CrFe3Ir4 (I4/mmm), (100) surface, 9.3 Å film by BEEF-vdW (remark: doubtful: it includes the strain energy of another functional's geometry) → surface energy 2.59 J/m2
monoclinic Rb2Ag2ZrSe2Te2 (C2), Ba_Rb defect, 1 in 8 by DD-r2SCANH (remark: doubtful) → net spin moment of the cell 1 μB
tetragonal GaAlNP (P-4m2), O_N defect, 1 in 8 by r2SCAN-L → density of states within about 0.4 eV of the Fermi level 0.065 states/eV per atom
monoclinic TaWN2 (Pc) by MACE-MPA-0 (machine-learned potential) → formation energy -0.59 eV/atom
orthorhombic ZnVAlO4 (Imma), Al_Zn⁰ defect, 28-atom cell by hybrid DFT (HSE06) → density of states within about 0.4 eV of the Fermi level 0.057 states/eV per atom, spin polarisation near the Fermi level 100 %, net spin moment of the cell 9 μB, largest spin moment on one atom 1.899 μB
monoclinic CdSnO3 (P2_1/m), (010) surface, 6.5 Å film by hybrid DFT (HSE06) → ionization potential 7.11 eV
cubic CaAuAgIn (F-43m), v_Ca⁰ defect, 32-atom cell, from the pure elements by hybrid DFT (HSE06) (remark: doubtful: it includes the strain energy of another functional's geometry) → formation energy 0.63 eV
orthorhombic TaPt2 (Immm), v_Ta⁰ defect, 27-atom cell by WC → density of states within about 0.4 eV of the Fermi level 0.564 states/eV per atom
A15 Mo3Sn (Pm-3n), Ta_Sn defect, 1 in 8 by r2SCAN+SOC → substitution energy -0.08 eV
tetragonal BaPd2Sb2 (P4/nmm) by DFT-PBEsol (remark: doubtful: it relaxed to a cell whose proportions differ from the given one's by over 8%) → density of states within about 0.4 eV of the Fermi level 0.513 states/eV per atom
tetragonal RhCu5 (P4/mmm), (101) surface, 10.0 Å film by HISS → calculated band gap 0.00 eV
SrAl (Cmcm), neutral Al-on-Sr antisite, 32-atom cell, Al-rich by DFT (r2SCAN) → formation energy -0.19 eV
orthorhombic SnGe2 (Imma), (110) surface, 9.9 Å film, hydrogen-capped by DFT (LDA) → ionization potential 4.75 eV
stishovite (SiO2) (P42/mnm), Au substituting for Si, 1 in 16 by DFT (r2SCAN) → net spin moment of the cell 1 μB, largest spin moment on one atom 0.465 μB
tetragonal YAsTe (P4/nmm), As_Te⁰ defect, 48-atom cell by HISS (remark: doubtful: the cells may differ in a second way, such as a distortion that only some of them made, so their differences needn't come from the stated change) → density of states within about 0.4 eV of the Fermi level 0.185 states/eV per atom
trigonal Zr2O (P-3m1), C_O defect, 1 in 9 by DFT (r2SCAN) → density of states within about 0.4 eV of the Fermi level 0.414 states/eV per atom
tetragonal BaCdBiF (P4/nmm) by DFT-PBEsol → calculated smallest direct gap 0.163 eV
Be2Zn3SSe4 (Cm), (010) surface, 7.6 Å film by DFT (r2SCAN) → surface energy 0.42 J/m2
tetragonal VPt8 (I4/mmm), (110) surface, 11.7 Å film by DFT-PBEsol → surface energy 2.07 J/m2
trigonal Ba3Se2Po (P-3m1), Se_Po⁰ defect, 24-atom cell by DFT (r2SCAN) → mean outward shift of the defect site's first shell of neighbours -0.113 Å, largest shift of a host atom 0.114 Å
orthorhombic AuGaTe2 (Ibam), 2D sheet, 2 layers by HSE06+D3(BJ) → calculated smallest direct gap 1.285 eV, hole mass (harmonic mean over directions) 0.264 m_e
tetragonal Ba2YAg3Bi4 (P-4m2), H_i⁰ defect, 30-atom cell, from the pure elements by DFT (r2SCAN) → formation energy -0.59 eV
hexagonal NbFeB4 (P6/mmm), Ru_Fe defect, 1 in 4 by DFT-PBEsol → substitution energy 0.99 eV
Nb8Zn2C4AsP (Imm2) by DFT (r2SCAN) → density of states within about 0.4 eV of the Fermi level 0.329 states/eV per atom, energy of mixing from Nb4ZnC2P and Nb4ZnC2As in the P-6m2 structure 3.595 meV/atom